In₄PBi₃ (Amm2, orthorhombic), +1% strain along the [010] axis, no transverse cell relaxation by LDA => mean distance to the nearest neighbour 2.870 Å, shortest distance from P to its first shell of neighbours 2.680 Å, longest distance from P to its first shell of neighbours 2.959 Å
TiPtSe₄, isolated sheet, fixed SnPtSe₄ cell by PBE => mean distance to the nearest neighbour 2.578 Å, height between the outermost atoms 2.824 Å, mean distance from the Ti site to its 6 nearest neighbours 2.628 Å
cubic Laves phase TaCo₂, fixed ZrCo₂ cell by LDA => mean distance to the nearest neighbour 2.520 Å, mean distance from the Ta site to its 16 nearest neighbours 2.826 Å
LaAgOSe (I41md), on the lattice of GdAgOSe by PBEsol => mean distance to the nearest neighbour 2.314 Å, mean distance from the La site to its first shell of neighbours 2.142 Å
Co₆Cu (R-3m, rhombohedral), biaxially strained by +2% in the (0001) plane, cell otherwise fixed by PBEsol => mean distance to the nearest neighbour 2.445 Å, shortest distance from Co to its first shell of neighbours 2.428 Å, longest distance from Co to its first shell of neighbours 2.550 Å
In4AlGaS6, sheet, on the lattice of In4AlGaSe6 by PBEsol => mean distance to the nearest neighbour 2.441 Å, height between the outermost atoms 5.004 Å, mean distance from the S site to its 3 nearest neighbours 2.496 Å
HgZnGaP₂ (P2/m, monoclinic), fixed HgZnGaAs₂ cell by PBE => mean distance to the nearest neighbour 2.633 Å, mean distance from the P site to its 5 nearest neighbours 2.638 Å
Hf3Co3GeSi2 (P-6), +2.25% shear strain between [11-20] and [0001] by PBEsol => mean distance to the nearest neighbour 2.478 Å, shortest distance from Co to its first shell of neighbours 2.385 Å, longest distance from Co to its first shell of neighbours 3.069 Å
In3ScN4 (Pc), on the lattice of In3AlN4 by r2SCAN => mean distance to the nearest neighbour 2.077 Å, mean distance from the Sc site to its 4 nearest neighbours 2.054 Å
B₃Sb₂As (Imm2, orthorhombic), biaxially strained by +1.5% in the (001) plane, cell otherwise fixed by PBEsol => mean distance to the nearest neighbour 2.157 Å, shortest distance from B to its first shell of neighbours 2.087 Å, longest distance from B to its first shell of neighbours 2.291 Å
BaSrHf₂O₆ (P4/mmm, tetragonal), biaxially strained by +3% in the (001) plane, cell otherwise fixed by PBEsol => mean distance to the nearest neighbour 2.262 Å, shortest distance from O to its first shell of neighbours 2.037 Å, longest distance from O to its first shell of neighbours 2.125 Å
rhombohedral BiAlO3 (R3c), +2% biaxial strain in the (0001) plane, other dimensions held by PBEsol => mean distance to the nearest neighbour 1.992 Å, shortest distance from O to its first shell of neighbours 1.906 Å, longest distance from O to its first shell of neighbours 1.994 Å
MnFe₂Ni₃ (Pmma, orthorhombic), +1.5% strain along the [001] axis, no transverse cell relaxation by PBE => mean distance to the nearest neighbour 2.519 Å, shortest distance from Mn to its first shell of neighbours 2.523 Å, longest distance from Mn to its first shell of neighbours 2.553 Å
molybdenum monocarbide (P6₃/mmc, hexagonal), fixed MoN cell by LDA => mean distance to the nearest neighbour 2.150 Å, mean distance from the C site to its 6 nearest neighbours 2.150 Å
stannic sulfide, isolated sheet, uniaxial ε = +2% along the shortest lattice translation by PBEsol => mean distance to the nearest neighbour 2.556 Å, height between the outermost atoms 2.929 Å, shortest distance from Sn to its first shell of neighbours 2.556 Å, longest distance from Sn to its first shell of neighbours 2.585 Å, transverse strain in the plane -0.489 %
HgClI (P-4m2, tetragonal), strained +3% in shear between [100] and [001] by PBE+D3(BJ) => mean distance to the nearest neighbour 2.668 Å, shortest distance from Hg to its first shell of neighbours 2.514 Å, longest distance from Hg to its first shell of neighbours 2.858 Å
iron orthovanadate (F222, orthorhombic), fixed FeNbO₄ cell by PBE => mean distance to the nearest neighbour 1.941 Å, mean distance from the V site to its 6 nearest neighbours 1.939 Å
BaSrAs4O12 (P2/m), on the lattice of BaSrSb4O12 by PBE => mean distance to the nearest neighbour 2.050 Å, mean distance from the As site to its 6 nearest neighbours 1.963 Å
Sr2PbHfO6 (P4/mmm) by PBEsol (remark: doubtful) => mean distance to the nearest neighbour 2.230 Å
perovskite-type Mn₄C, fixed Mn₄N cell by PBE (remark: doubtful) => mean distance to the nearest neighbour 2.025 Å, mean distance from the C site to its 6 nearest neighbours 1.870 Å
ScInN₂ (P-3m1, trigonal), +2.4% strain along the [0001] axis, no transverse cell relaxation by PBE => mean distance to the nearest neighbour 2.315 Å, shortest distance from N to its first shell of neighbours 2.276 Å, longest distance from N to its first shell of neighbours 2.361 Å
NbW₃ (P4/mmm, tetragonal), strained +3% in shear between [100] and [001] by PBEsol => mean distance to the nearest neighbour 2.712 Å, shortest distance from W to its first shell of neighbours 2.712 Å, longest distance from W to its first shell of neighbours 2.790 Å
Ca₃PCl₃ perovskite, strained +3.6% in shear between [110] and [001] by PBEsol => mean distance to the nearest neighbour 2.813 Å, shortest distance from Cl to its first shell of neighbours 2.813 Å, longest distance from Cl to its first shell of neighbours 2.813 Å
In2GaAs3 (I-4m2), on the lattice of In2GaP3 by PBEsol => mean distance to the nearest neighbour 2.460 Å, mean distance from the As site to its 4 nearest neighbours 2.484 Å
Fe2Co3Ni3 (Pmmm), +2.4% uniaxial strain along [100], other dimensions held by PBE => mean distance to the nearest neighbour 2.499 Å, shortest distance from Fe to its first shell of neighbours 2.497 Å, longest distance from Fe to its first shell of neighbours 2.538 Å
NbMoSSe3 (P3m1), +1% biaxial strain in the (0001) plane, other dimensions held by rev-vdW-DF2 => mean distance to the nearest neighbour 2.540 Å, shortest distance from Mo to its first shell of neighbours 2.449 Å, longest distance from Mo to its first shell of neighbours 2.565 Å
rhombohedral elemental bismuth (R-3m, rhombohedral), strained +1.5% in shear between [1-100] and [0001] by LDA => mean distance to the nearest neighbour 3.050 Å, shortest distance from Bi to its first shell of neighbours 3.050 Å, longest distance from Bi to its first shell of neighbours 3.467 Å
Sn₃Si₅ (P3m1, trigonal), fixed Ge₃Si₅ cell by PBEsol => mean distance to the nearest neighbour 2.333 Å, mean distance from the Sn site to its 4 nearest neighbours 2.530 Å
Ni₅AgIn₆ (Pmmm, orthorhombic), strained +1.5% in shear between [100] and [010] by PBE => mean distance to the nearest neighbour 2.645 Å, shortest distance from Ni to its first shell of neighbours 2.601 Å, longest distance from Ni to its first shell of neighbours 2.825 Å
CuAu-ordered GaAlN2 (P-4m2), -1.5% biaxial strain in the (110) plane, other dimensions held by PBE => mean distance to the nearest neighbour 1.903 Å, shortest distance from Ga to its first shell of neighbours 1.949 Å, longest distance from Ga to its first shell of neighbours 1.949 Å
hafnium zirconate (Pmmn, orthorhombic), strained +2.25% in shear between [100] and [001] by PBEsol => mean distance to the nearest neighbour 2.065 Å, shortest distance from Hf to its first shell of neighbours 2.056 Å, longest distance from Hf to its first shell of neighbours 2.067 Å
ZrSnTe4, sheet by LDA => mean distance to the nearest neighbour 2.870 Å, height between the outermost atoms 3.544 Å, lattice constant a 3.876 Å, lattice constant b 7.079 Å, mean distance from the Te site to its 3 nearest neighbours 2.899 Å